First-principles data

Compound & Theory & Remark & Log10 of the desorption rate constant in s⁻¹ (200 °C) & Log10 of the desorption rate constant in s⁻¹ (300 °C) & Log10 of the desorption rate constant in s⁻¹ (400 °C) \\
\hline
SiHCl$_{3}$ bound to the silicon-terminated (10$\bar{1}$1) face of hexagonal-phase MoSi$_{2}$ & detailed balance with unit sticking on optB88-vdW//rev-vdW-DF2 & the same calculation in rev-vdW-DF2 missed its lab check on binding energies & 11.0 & 11.7 & 12.2 \\